Calculated properties

compound & system & method & remark & core-level Co 2p3/2 binding-energy shift (relative to the substrate's own line) [eV] \\
\hline
clean Co(0001) surface & surface Co atom (bonded to H and 9 Co; level with the adsorbate-free surface's top heavy atom; one of 3 alike) beside the adsorbed product of the step SiHMe3 → SiMe3* + H*, 1.19 nm⁻² coverage & PBEsol ΔSCF on r2SCAN+rVV10 geometries & its lab check passed, but had no case like this; the product may have lower forms; about the mean of a spin-split line & -0.13 \\